Simulation summary

crystal, case, method, remark, BE(Hf 4f7/2) relative to E_vac of the surface prior to adsorption (single-line experimental calibration) [eV]
bare monoclinic HfO2(001), "surface Hf atom (bonded to 4 O, and to O of the adsorbate; 0.8 Å below the adsorbate-free surface's top heavy atom) beside intact adsorbed MoO2Cl2, coverage 0.95 per nm²", r2SCAN ΔSCF on r2SCAN+rVV10 geometries, "its lab check passed, but had no case like this; the surface is metastable, as it has a lower form; partly dissociated, with a bond stretched by over 18%; its calibration, in a metal, may not carry over; at best metastable, as a reacted form is lower; a bond of the surface opens; less sure for a transition metal in a compound", 21.98